{"compound": "H_i defect in amorphous In-Ga-Zn oxide, cation ratio In:Ga:Zn = 3:1:2", "system": "sample average, EF set to the CBM, μ = ½E(H2)", "method": "DD-PBE0", "remark": "a learned potential made the glass; the activation energy is too high, to judge by measurements", "E_f + Em (lowest formation energy, long-range migration barrier), q = +1 [eV]": 0.33}
{"compound": "Si_Zn with added H near the a-Al2O3/a-InGaZn4O7 interface", "system": "at a depth of 2.6 Å in amorphous InGaZn4O7 from interface 1", "method": "r2SCAN", "remark": "one site in one model; not checked against measurements", "binding energy of H relative to a free H atom (positive if bound), charge state +2 before and after binding [eV]": 0.28}
{"compound": "otherwise H-covered Si(001)-2×1", "system": "reaction H* + Cl* → HCl(g) (recombinative desorption) at the two atoms of one dimer (Si-H and Ge-Cl), 2.36 nm² cell", "method": "r²SCAN+rVV10", "remark": "this method missed its lab check on barriers; no saddle was found", "forward reaction barrier, Ea,fwd [eV]": 2.51}
{"compound": "3C-SiC", "space_group": "F-43m", "system": "interstitial Cl, charge +1, no free-carrier scattering", "method": "HSE06 (partly with r²SCAN force constants) + T-matrix and Boltzmann transport", "remark": "the same calculation in r2SCAN missed its lab check on dopants that give free carriers; the defect's scattering is probably a little low; may not be converged in the phonon mesh; from a small supercell, whose images affect the defect strongly", "defect concentration at which κ_latt(300 K) is 10% below its defect-free value [cm⁻³]": 3.5e+18, "defect concentration at which κ_latt(300 K) is 50% below its defect-free value [cm⁻³]": 7.3e+19}
{"compound": "silicon carbodiimide nitride", "space_group": "Aea2, #41", "system": "P substitutional on N, at the 8b Wyckoff position with 1 C nearest neighbours, average distance 1.21 Å", "method": "r2SCAN", "nearest-neighbour distance dNN of P (neighbour: C), charge +2 [Å]": 1.73, "magnitude of the P displacement from its lattice site for defect charge +2 [Å]": 1.43, "nearest-neighbour distance dNN of P (neighbour: C), charge +1 [Å]": 1.67, "magnitude of the P displacement from its lattice site for defect charge +1 [Å]": 1.05, "nearest-neighbour distance dNN of P (neighbour: C), charge 0 [Å]": 1.64, "magnitude of the P displacement from its lattice site for defect charge 0 [Å]": 0.93}
{"compound": "zirconium", "space_group": "P63/mmc, #194", "system": "Ca on Zr's site at the I2 stacking fault on (0001)", "method": "r2SCAN", "shortest interatomic distance from Ca at the site adjacent to the fault plane (closest site) [Å]": 3.279, "Ca nearest-neighbour distance far from the fault plane [Å]": 3.259, "relaxation volume at a bulk-like site far from the fault plane [Å3]": 6.9}
{"compound": "Cl-capped Si(111) (one Cl per first-layer Si) functionalized with 5.2 F per nm² by displacement of Cl", "system": "recoil ejection of F from the surface, F atom 0.45 Å below the topmost atom, with 1 F-Si bond to the surface, recoil along the outward surface normal, 1.15 nm² cell, 0 K", "method": "r²SCAN molecular dynamics", "remark": "this method missed its lab check on differences between elements' cohesive energies; from the kinematics of one elastic head-on hit from behind, so not a sputtering threshold", "lowest helium ion kinetic energy that can impart the threshold recoil [eV]": 11.6, "lowest neon ion kinetic energy that can impart the threshold recoil [eV]": 6.65, "lowest argon ion kinetic energy that can impart the threshold recoil [eV]": 7.61, "lowest krypton ion kinetic energy that can impart the threshold recoil [eV]": 11.0, "lowest xenon ion kinetic energy that can impart the threshold recoil [eV]": 15.0, "threshold incident electron energy Eth for knock-on ejection [keV]": 54.6}
{"compound": "amorphous InGaZnO4", "system": "one H2O molecule, at one cell's lowest site, centred 2.07 Å from the nearest atom of the undisturbed glass, closest contact H to O 1.62 Å", "method": "r²SCAN on r²SCAN+rVV10 geometries", "remark": "not checked against measurements; a learned potential made the glass; for the intact gas, which may also react with the glass", "binding energy of the dissolved species in the host (free gas as zero, negative if bound) [eV]": -0.66}
{"compound": "zinc blende GaN doped with 25% Y on the cation sites", "system": "zero stress, one Ga36Y12N48 special quasirandom structure (SQS)", "method": "HSE06 on r²SCAN+rVV10 geometries", "remark": "not checked against measurements", "relative energy with respect to the wurtzite phase [meV per formula unit]": 82.9}
{"compound": "non-crystalline In-Zn oxide of metal composition In:Zn = 1:1", "system": "In atom (bonded to 6 O; 3.81 Å from the defect) at an O vacancy holding one H (charge +1; as H on metal; the missing O was bonded to 3 In and 1 Zn; nearest metals In at 2.0 Å, In at 2.3 Å, In at 2.5 Å, Zn at 2.6 Å and Zn at 2.6 Å)", "method": "HSE06 on r²SCAN geometries", "remark": "such values missed their lab check, which had only other elements; a learned potential made the glass", "¹¹⁵In quadrupolar coupling constant C_Q [MHz]": -100}
{"compound": "Si40O40N18C10H14 model of amorphous SiOCN with 11 at.% hydrogen", "system": "one CO2 molecule", "method": "transition-state theory on rev-vdW-DF2 on r²SCAN+rVV10 geometries", "remark": "not checked against measurements; the glass is a bond-switching model; may hold only below about 10^3 Pa; for the intact gas, which may also react with the glass; uncertain by an order of magnitude or more; a real film may be far more permeable", "log10 of the permeability coefficient in mol/(m·s·Pa) at infinite dilution and 25 °C, median over 5 simulation cells": -29.5}
{"compound": "gaseous bis(pentamethylcyclopentadienyl)strontium (Sr(C5Me5)2)", "system": "C atom (bonded to 3 H and C; one of 10 alike), gas phase, single molecule", "method": "r²SCAN ΔSCF on r²SCAN+rVV10 geometries", "remark": "its lab check passed, but lacked some of these elements", "C 1s binding energy (referenced to the vacuum level, calibrated to one measured line) [eV]": 290.17, "C 1s core-level shift with respect to C bound to 4 H atoms in gaseous CH4 [eV]": -0.67, "initial-state component of the C 1s binding energy shift with respect to C coordinated by 4 H atoms in gaseous CH4 [eV]": 0.29, "final-state contribution to the C 1s core-level shift relative to C bonded to 4 H in gas-phase CH4 [eV]": -0.96}
{"compound": "AlN(10-10) slab with 6.5 HF per nm² adsorbed on its originally bare surface", "system": "removal of one surface atom as AlF3(g), 0.93 nm² supercell", "method": "rev-vdW-DF2//r²SCAN+rVV10", "remark": "not checked against measurements; an upper bound", "E_rem, lowest value among the sites found, any ligands sourced from the surface [eV]": 7.23}
{"compound": "aqueous Si-Ge scission with HF2⁻ as the etching species (SiF3-GeH3 cluster for SiGe)", "system": "3 additional explicit H₂O, etchant at 1 mol L⁻¹, associative reaction path", "method": "ωB97M-V/SMD//B3LYP-D4", "remark": "this method missed its lab check", "electronic energy ΔE of the prereaction complex referenced to the free reactants [kJ/mol]": -30.7, "relative electronic energy of TS1 (Si–F bond forming, separated reactants = 0) [kJ/mol]": -31.9, "electronic energy of intermediate 1 (adduct) referenced to the infinitely separated reactants [kJ/mol]": -78.0, "electronic energy of the second transition state relative to the separated reactants (Si-F forms and H transfer) [kJ/mol]": -61.9, "ΔE_elec of INT2 (adduct) vs. separated reactants [kJ/mol]": -86.5, "relative electronic energy of TS3 (Si-Ge scission, separated reactants set to zero) [kJ/mol]": -43.7}
{"compound": "amorphous Si3N4 with 4.3×10¹⁴ cm⁻² NH2 and 4.3×10¹⁴ cm⁻² NH", "system": "reaction MoOF4 → MoOF3* + F* at a full inhibitor layer of acetic acid (bound by AcOH + NH2* → C2H3O2* + NH3; 4.3 per nm²), lateral cell area 1.16 nm², under 10 Pa of gas", "method": "transition-state theory on r²SCAN+rVV10", "remark": "not checked against measurements; from a constrained structure, not a true saddle; its edge-sharing tetrahedra may be unusually reactive; one patch of a glass that a learned potential made; the slab has a lower form; the true top may be higher; with estimated vibrations", "log10 of the first-order pre-exponential factor for reaction of the adsorbed species in s⁻¹ at 400 °C": 11.6, "log10[k(400 °C)/s⁻¹] for the adsorbed precursor state reacting": 3.1}
{"compound": "a free-standing (001) film of 2 cation layers cut from polar orthorhombic (Pca21) Hf0.5Zr0.5O2", "system": "polar axis c, Hf and Zr in alternate planes, bare, faces named by its polarization as cut", "method": "LDA on r²SCAN+rVV10 geometries", "remark": "not checked against measurements; the film left that phase as it relaxed, and what it became depends on the search", "slab energy in excess of the bulk crystal divided by the total area of both surfaces [J/m^2]": 1.603, "ΔE_tot w.r.t. the bulk P21/c phase [meV per cation]": 1366.8, "difference in vacuum energy level, positively poled face minus negatively poled face [eV]": 0.00}
{"compound": "reaction Ru(chd)(CO)* → Ru(chd)* + CO* on Ru(10-15)", "system": "chd: 1,3-cyclohexadiene", "method": "optB88-vdW//rev-vdW-DF2", "remark": "this method puts whole depositions too far uphill", "reaction energy with each species adsorbed separately [eV]": -0.32}
{"compound": "titanium nitride", "space_group": "Fm-3m, #225", "system": "I hopping between interstitial positions, in its equilibrium configuration I kicks out a host N atom and occupies its site", "method": "RPBE on rescaled r²SCAN geometries", "remark": "not checked against measurements; the small cell strains the interstitial, raising its energy; the small cell strains the saddle, raising its energy; a lower path may have been missed", "Em (3D diffusion, without ZPE) [eV]": 3.58, "migration energy Em for three-dimensional diffusion including r2SCAN ZPE [eV]": 3.57}
{"compound": "Mo(OH) adsorbed on Mo(111)", "method": "rev-vdW-DF2", "remark": "this method missed its lab check", "formation energy with Mo(s), H2O(g) and H2(g) as reference states [eV]": -1.39}
{"compound": "W (110), bare", "system": "reaction MoCl5 → MoCl4* + Cl* at a full inhibitor layer of C6H6 (bound by C6H6 → C6H5* + ½ H2; 2.7 per nm²), surface cell area 1.48 nm²", "method": "r²SCAN+rVV10", "remark": "the inhibitors move aside, over an unknown barrier", "Bader charge of the reacting Mo atom at the transition state [e]": 1.37, "Bader charge of the reacting Cl atom at the transition state [e]": -0.61}
{"compound": "HfAl2O5 with an amorphous structure", "system": "reaction Hf-O + H2O → Hf-OH + H-O of one molecule with one Hf-O bond, at one representative 2 Å Hf–O bond, attacked Hf coordinated by 7 O, leaving O by 1 Al and 2 Hf at 103° and 121° to that bond", "method": "rev-vdW-DF2 on r²SCAN+rVV10 geometries", "remark": "barely checked against measurements; a learned potential made the glass; other bonds change too; probably about 0.2 eV too low, to judge by coupled cluster on molecules; the search is unsure in glasses with a metal; the attacked bond doesn't fully break", "energy of the activated complex relative to the free gas and the bare glass [eV]": 1.38, "reaction barrier measured from the molecule's most stable state beside the bond [eV]": 1.16}
{"compound": "bare NiAl(110)", "system": "C atom (in C4F4; bonded to F and 2 C) of reacted hexafluorobutadiene (split into 2 × F (on Al) and C4F4 (on Al and Ni)), coverage 1.08 per nm²", "method": "r²SCAN ΔSCF on r²SCAN+rVV10 geometries", "remark": "its lab check passed, but had no case like this; other products may be lower", "C 1s core-electron binding energy (CEBE) from EF on a scale anchored to one measured line [eV]": 286.05}
{"compound": "V_O + H + F complex near the a-Al2O3/a-InGaZnO4 interface", "system": "at a depth of 0.7 Å in amorphous InGaZnO4 from interface 2", "method": "HSE06", "remark": "one site in one model; not checked against measurements", "binding energy (positive if bound) relative to a free H atom and a free F atom (charge +1 before and after) [eV]": 7.19, "binding energy (positive if bound) relative to a free H atom and a free F atom (charge 0 before and after) [eV]": 7.81}
{"compound": "AlH2(N(CH3)2) adsorbed on Al-terminated γ-TiAl(110)", "method": "rev-vdW-DF2", "change in zero-point energy upon adsorption [eV]": 0.04, "net Bader charge of the adsorbate [e]": -0.99, "Δφ on adsorption at 1.37 nm² per adsorbate [eV]": -0.13, "largest harmonic frequency of the adsorbed species [cm-1]": 2991}